compound, symmetry, method, energy above this phase of the lowest-lying other polymorph found by crystal structure prediction (both optimised with a machine-learned force field) [meV/atom]
NaAgSnS3, Cc, a learned potential, -42